With r2SCAN+rVV10, we obtain for IrGe₂ (space group Fm-3m, cubic) a density of 10.92 g/cm³, an energy above competing phases of 59 meV/atom, a cohesive energy of 5.45 eV/atom and a states at Fermi level of 0.38 per eV per atom.

Calculations on Ca3InO4 (space group Pm-3m) with PBEsol yield a bulk modulus of 117 GPa.

With r2SCAN+rVV10, we obtain for ScZrN (space group P-6m2) a bulk modulus of 127 GPa.

Calculations on HfZrO2S2 (space group P4mm) with HSE06 yield a net moment of 0.00 μB/atom.

With r2SCAN, we obtain for Y₅Ge₁₃ (space group Cmme, orthorhombic) a shear modulus of 50 GPa and a Young's modulus of 122 GPa.

Calculations on CdGe₄Si₄S (space group R3m, rhombohedral) with r2SCAN yield a net moment of 0.00 μB/atom.

With r2SCAN, we obtain for the (100) surface of SnGeO4 (space group Cmmm) a surface energy of 1.35 J/m2.

Calculations on the (110) face of CsCl-type LiAg (space group Pm-3m, cubic) with r2SCAN yield a work function of 3.41 eV.

Calculations on Mn₃VS₄ (space group Pm-3m, cubic) (temperature: 300, grain: 20) with Boltzmann equation in r2SCAN+rVV10 yield a mean width of the phonons, as a share of their frequency, at 300 K by the Boltzmann equation in r2SCAN of 2.82 % and a share of the lattice thermal conductivity that is tunnelling between modes at 300 K by the Boltzmann equation in r2SCAN of 2.79 %.

With r2SCAN, we obtain for Rb2Tl2PbO6 (space group C2/m) a net moment of 0.00 μB/atom.

Calculations on Na₄CoGa₃O₈ (space group R-3m, rhombohedral) with r2SCAN+rVV10 yield a volume of 9.9 Å³/atom.

With r2SCAN+rVV10, we obtain for ordered Ba₂.₅Sr₀.₅TeO₆ (space group I4₁/a, tetragonal) a net moment of 0.00 μB/atom.

With PBEsol, we obtain for K₄AgAu (space group I422, tetragonal) a density of 3.49 g/cm³, an energy above competing phases of 88 meV/atom and a states at Fermi level of 0.41 per eV per atom.

Calculations on CuBS₂ (space group Pna2₁, orthorhombic) with a fit to the RPA's screening (on r2SCAN's bands) yield an inverse range of the screening of 1.38 Å⁻¹.

With r2SCAN, we obtain for Sc₆Fe₁₆Ga₇As (space group Fm-3m, cubic) a net moment of 1.38 μB/atom.

Calculations on LiVS2 (space group C2/m) with HSE06 yield a calculated band gap of 1.78 eV.

Calculations on Dy3NiGe2 (space group Pnma) with r2SCAN (remark: 4f moments left out; the magnetic order is undecided) yield a net moment of 0.14 μB/atom.

With HSE06, we obtain for BeNb₂SiO₈ (space group I-4m2, tetragonal) a calculated least direct gap of 4.06 eV, a calculated band gap with spin-orbit coupling of 3.96 eV, a density of 4.99 g/cm³ and an energy above competing phases of 98 meV/atom.

With r2SCAN+rVV10, we obtain for the (210) face of NaMg₄Ag₃Sb₄ (space group P-43m, cubic) a surface energy of 0.67 J/m2.

With Boltzmann equation in r2SCAN, we obtain for MnGeO₄ (space group Cmmm, orthorhombic) (temperature: 300) (remark: without scattering by spins) a mean lattice thermal conductivity at 300 K by the Boltzmann equation in r2SCAN of 45.65 W/(m K), a lattice thermal conductivity in its worst direction at 300 K by the Boltzmann equation in r2SCAN of 32.59 W/(m K) and a ratio of the best direction's lattice thermal conductivity to the worst's at 300 K by the Boltzmann equation in r2SCAN of 2.01.

As measured, MnO (Fm-3m) has a shear modulus of 68.7 GPa (manganosite, single crystal, 298 K, Hill average from single-crystal moduli) and a Young's modulus of 173 GPa (cubic, polycrystal, 293 K, isotropic average from single-crystal data). Calculations on rock salt MnO with r2SCAN+U yield a shear modulus of 68 GPa and a Young's modulus of 179 GPa.

With r2SCAN, we obtain for CoNi4Be8 (space group P2/m) a volume of 8.5 Å³/atom.

Calculations on Cs2HgGeTe4 (space group C2/c) with r2SCAN+rVV10 yield a density of 5.27 g/cm³, an energy above competing phases of 4 meV/atom and a cohesive energy of 2.71 eV/atom.

Calculations on the (100) face of ZnSi₂As₂Te₂ (space group P-42₁m, tetragonal) with r2SCAN yield a surface energy of 0.51 J/m2.